Computed values

1. zinc vanadium oxide ZnV$_2$O$_6$ (Amm2): r2SCAN meta-GGA (remark: doubtful) directionally averaged hole effective mass (harmonic mean) 1.727 m_e
2. K$_2$HfH$_2$F$_4$ (Amm2): HSE06 hybrid DFT (remark: doubtful) directionally averaged hole effective mass (harmonic mean) 2.711 m_e
3. PbCdBr$_2$I$_2$ (C2/m), 2D slab, 1 ML: r2SCAN+D3(BJ) (remark: doubtful) directionally averaged hole effective mass (harmonic mean) 0.855 m_e
4. Al$_4$As$_3$Sb (Pm): r2SCAN meta-GGA directionally averaged hole effective mass (harmonic mean) 0.289 m_e
5. In$_2$GaAl$_2$P$_3$Sb$_2$ (C2): DFT (PBEsol) directionally averaged hole effective mass (harmonic mean) 0.161 m_e, mixing energy relative to In$_3$Al$_2$P$_3$Sb$_2$ and Ga$_3$Al$_2$P$_3$Sb$_2$ in the Imm2 structure 0.668 meV per atom
6. ScBi3O6 (P21/c): DFT (PBEsol) directionally averaged hole effective mass (harmonic mean) 0.905 m_e, Hill shear modulus 52.40 GPa, Hill Young's modulus E$_H$ 138.4 GPa, Hill-averaged Poisson ratio 0.321, aggregate compressional wave velocity V$_P$ 4.744 km s⁻¹
7. silver lanthanum gallium oxide Ag$_3$LaGa$_2$O$_6$ (C2/m): M11-L (remark: doubtful) directionally averaged hole effective mass (harmonic mean) 1.558 m_e
8. strontium copper selenide SrCu$_2$Se$_2$ (P-3m1): TASK directionally averaged hole effective mass (harmonic mean) 0.413 m_e